Computed values

When CuAgHgGeS4 (No. 82) is calculated with MS2, the ΔH_mix relative to Cu2HgGeS4 (I-42m) and Ag2HgGeS4 (I-42m) is 0.760 meV atom⁻¹.